Calculations on Ni2Fe2Co2Pd in Pm (Pm order with 42% unlike pairs) with HSE (remark: doubtful: it includes the strain energy of another functional's geometry) yield a total energy with respect to the Pm configuration with 46% unlike-atom pairs of -10.63 meV/atom.
Calculations on tetragonal Al5CoNiRu3 in P4mm, no. 99 (at 8 GPa) with GGA-PBEsol yield a cell parameter a of 2.911 angstrom, a c of 14.30 angstrom, a calculated density of 7.616 g/cm^3 and a nearest-neighbor distance averaged over all atoms of 2.494 angstrom.
With r2SCAN+SOC, we obtain for Ag6CdGa in P4/mmm a density of states N(E) averaged over approximately E_F ± 0.2 eV of 0.305 states/eV per atom.
Calculations on tetragonal GePd2 in P4/nmm, no. 129 (+2.4% biaxial strain in the (001) plane, other dimensions held) with GGA-PBEsol yield a density of states N(E) averaged over approximately E_F ± 0.2 eV of 0.200 states/eV per atom, an E(ε) − E(0) of 17.85 meV/atom and a half-trace of the in-plane stress tensor (compression negative) of 7.501 GPa.